First-principles data

[PBE] ordered Mg0.5Zn0.5O (P3m1), (11-20) surface, film thickness 9.9 Å: surface energy σ = 1.11 J m⁻²
[PET-OMAD-S (machine-learned potential)] Pb1 Se2 Ta1 (P-6m2), (11-20) surface, film thickness 5.2 Å: surface energy σ = 0.91 J m⁻²
[PET-OMat-S (machine-learned potential)] Ga1 N3 Sc2 (Cmc2_1), (1 0 0) surface, film thickness 10.7 Å: surface energy σ = 1.41 J m⁻²
[spline MEAM (force field)] Ti (P6/mmm), (0001) surface, 10.3 Å film: surface energy σ = 1.98 J m⁻²; vs expt.: Ti (P63/mmc): mean surface energy = 1.7 J/m²
[r²SCAN] ordered NiP0.5As0.5 (P-6m2), (11-20) surface, film thickness 8.7 Å (remark: doubtful: it includes the strain energy of another functional's geometry): surface energy σ = 1.09 J m⁻²
[SevenNet-0 (machine-learned potential)] Zn2SiO4 (I-42d), (110) surface, 12.4 Å film: surface energy σ = 0.82 J m⁻²
[PET-OMat-S (machine-learned potential)] magnesium metasilicate (MgSiO3) (R3c), (11-20) surface, film thickness 9.8 Å: surface energy σ = 1.00 J m⁻²
[MACE-MPA-0 (machine-learned potential)] Te8 W1 Zr1 (P422), (1 1 0) surface, film thickness 13.7 Å: surface energy σ = 0.13 J m⁻²
[MACE-MPA-0 (machine-learned potential)] white tin (tin), (1 1 0) surface, film thickness 12.4 Å: surface energy σ = 0.47 J m⁻²; vs expt.: Sn (I41/amd): mean surface energy = 0.68 J/m² (at the melting point)
[PBE] Hf2 N6 Ta3 Zr1 (P-62m), (10-10) surface, film thickness 13.7 Å: surface energy σ = 2.35 J m⁻²
[PBE+D3(BJ)] K1 O2 Sb1 (C2/c), (0 0 1) surface, film thickness 6.9 Å (remark: doubtful: it includes the strain energy of another functional's geometry): surface energy σ = 0.48 J m⁻²
[PBE] high-temperature lanthanum borate, (0 1 0) surface, film thickness 7.7 Å: surface energy σ = 1.00 J m⁻²
[PBEsol] Au2 Cu1 (C2/c), (0 0 1) surface, film thickness 6.8 Å: surface energy σ = 1.09 J m⁻²
[PBE] Y2ScGaN4 (R3m), (11-20) surface, 8.2 Å film (remark: doubtful: it includes the strain energy of another functional's geometry): surface energy σ = 1.87 J m⁻²
[SevenNet-0 (machine-learned potential)] Al1 As2 Ga2 Sb1 (Imm2), (1 0 0) surface, film thickness 8.3 Å: surface energy σ = 0.48 J m⁻²
[PBEsol] Mn2 Sn1 Ti1 (Ama2), (1 0 0) surface, film thickness 4.4 Å (remark: doubtful): surface energy σ = 1.56 J m⁻²
[PET-OMat-S (machine-learned potential)] iron (Fe) (Fm-3m), (0 0 1) surface, film thickness 13.6 Å: surface energy σ = 2.59 J m⁻²; vs expt.: Fe (α (bcc), Im-3m): mean surface energy = 2.2 J/m²
[SevenNet-0 (machine-learned potential)] m-zirconia, (0 0 1) surface, film thickness 7.8 Å: surface energy σ = 1.16 J m⁻²; vs expt.: ZrO2 (monoclinic, P21/c): mean surface energy = 2.9 J/m² (surface enthalpy, hydrated surface, averaged over facets, calorimetry on nanoparticles)
[PBE] Au1 Ge1 Sc1 (F-43m), (1 1 0) surface, film thickness 8.9 Å: surface energy σ = 1.36 J m⁻²
[Stillinger-Weber (force field)] Zn5S2Se2Te (I-4m2), (100) surface, 8.1 Å film: surface energy σ = 0.94 J m⁻²
[rev-vdW-DF2] Al6 Mo1 Ti1 (C2/m), (0 1 0) surface, film thickness 7.6 Å (remark: doubtful: it includes the strain energy of another functional's geometry): surface energy σ = 2.00 J m⁻²
[PET-OMat-S (machine-learned potential)] Ir1 Si2 Ti1 (P2_1/m), (0 1 0) surface, film thickness 4.0 Å: surface energy σ = 1.48 J m⁻²
[revPBE] ordered PbS0.5Se0.5 (R-3m), (11-20) surface, film thickness 8.5 Å (remark: doubtful: it includes the strain energy of another functional's geometry): surface energy σ = 0.23 J m⁻²
[revPBE] fluorite-type cobalt disilicide (Fm-3m), (1 1 0) surface, film thickness 9.4 Å (remark: doubtful: it includes the strain energy of another functional's geometry): surface energy σ = 1.59 J m⁻²
[PET-MAD-S 1.6 (machine-learned potential)] ordered CdS0.5Se0.5 (P3m1), (11-20) surface, film thickness 6.4 Å: surface energy σ = 0.39 J m⁻²
[PBEsol] Ge (P63/mmc), (10-10) surface, 10.3 Å film (remark: doubtful: the cells may differ in a second way, such as a distortion that only some of them made, so their differences needn't come from the stated change): surface energy σ = 0.37 J m⁻²; vs expt.: Ge (Fd-3m): surface energy = 1.06 J/m² ({111} implied)
[rSCAN] lautite (CuAsS) (Pnma), (0 1 0) surface, film thickness 7.5 Å (remark: doubtful: it includes the strain energy of another functional's geometry): surface energy σ = 0.47 J m⁻²
[PET-OMat-S (machine-learned potential)] rubidium manganese bromide (RbMnBr3) (P6_3/mmc), (10-10) surface, film thickness 6.6 Å: surface energy σ = 0.05 J m⁻²
[PBE] N3 Sc2 Y1 (Immm), (0 1 0) surface, film thickness 4.7 Å: surface energy σ = 0.99 J m⁻²
[PET-OMat-S (machine-learned potential)] L12 NbZn3, (1 1 1) surface, film thickness 4.5 Å: surface energy σ = 1.43 J m⁻²
[PBEsol] ε-dititanium nitride (P4_2/mnm), (1 0 0) surface, film thickness 5.0 Å (remark: doubtful: it includes the strain energy of another functional's geometry): surface energy σ = 3.13 J m⁻²
[r²SCAN] silica (SiO2) (I-4), (1 1 0) surface, film thickness 18.8 Å (remark: doubtful: it includes the strain energy of another functional's geometry): surface energy σ = 1.79 J m⁻²; vs expt.: SiO2 (phase not stated): mean surface energy = 0.287 J/m²